We ran rev-vdW-DF2 on Rh(C2H4)2Cp adsorbed on Rh(100) (remark: an adsorbate's ring lies on the surface, and has nearly left its metal; some starts fell apart, so it may be short-lived) and found that its shortest bond from adsorbate Rh to surface Rh is 2.60 Å, its shortest bond from adsorbate C to surface Rh is 2.11 Å, its shortest bond from adsorbate H to surface Rh is 1.88 Å, its longest Rh-C bond length within the adsorbate is 2.27 Å, its longest C-C bond length within the adsorbate is 1.49 Å and its longest C-H bond length within the adsorbate is 1.16 Å.